First-principles data

| crystal | symmetry | case | method | nearest-neighbour F–Al distance, charge state +2 [Å] | F off-site displacement, q = +2 [Å] | nearest-neighbour F–Al distance, charge state 0 [Å] | F off-site displacement, q = 0 [Å] |
|---|---|---|---|---|---|---|---|
| Al8SbAs7 | F-43m | F_Sb defect, chemically ordered alloy | DFT-r2SCAN | 1.91 | 0.90 | 1.87 | 1.28 |